Within HSE06 ΔSCF on r2SCAN+rVV10 geometries, a C atom (bonded to O and Co; one of 5 alike) of intact adsorbed dicobalt hexacarbonyl tert-butylacetylene on clean Ge(100)-p(2×2) with buckled dimers (surface coverage 0.78 nm⁻²) (remark: not checked against measurements; partly dissociated, with a bond stretched by over 18%; less sure, as electrons probably drifted into a level that the hole pulls down) is found to have a core-level C 1s binding-energy shift (relative to C bonded to O and Co in gaseous CCTBA, a mean over 6 such atoms) of -1.12 eV. Within HSE06 ΔSCF on r2SCAN+rVV10 geometries, a C atom (in C2H5OSb; bonded to 3 H and C) of the adsorbed product of the step O-H* + O-Sb(OEt)2* → (O)2Sb(OEt)* + EtOH (earlier: Sb(OEt)3 binds at O-H and loses OEt as EtOH) on amorphous SiO2 with 4.1 OH per nm² (coverage 0.69 per nm²) (remark: not checked against measurements; one small patch, and a learned potential made the glass; the surface is metastable, as it has a lower form; the product may have lower forms; less sure, as electrons probably drifted into a level that the hole pulls down) is found to have a core-level C 1s binding-energy shift (relative to C bonded to 3 H and C in gaseous Sb(OEt)3) of -0.20 eV. Within RPBE ΔSCF on r2SCAN+rVV10 geometries, a C atom (bonded to H and 2 C, and to 2 Ta of the surface; C-C 1.50 Å, C-surface Ta 2.37 to 2.45 Å) of intact adsorbed pyridine on bare Ta(110) (coverage 0.81 per nm²) (remark: not checked against measurements) is found to have a core-level C 1s binding-energy shift (relative to C bonded to H and 2 C in gaseous pyridine, 1.39 and 1.39 Å from its heavy neighbours, after adding the adsorbate-free surface's work function) of -1.75 eV. Within HSE06 ΔSCF on r2SCAN+rVV10 geometries, a C atom (in C3H9Si; bonded to 3 H and Si; C-Si 1.88 Å) of reacted SiHMe3 (split into C3H9Si (on Hf and O) and H (on Hf)) on bare monoclinic HfO2(001) (coverage 0.95 per nm²) (remark: not checked against measurements; the surface is metastable, as it has a lower form; other products may be lower) is found to have a core-level C 1s binding-energy shift (relative to C bonded to 3 H and Si in gaseous SiHMe3) of 0.07 eV.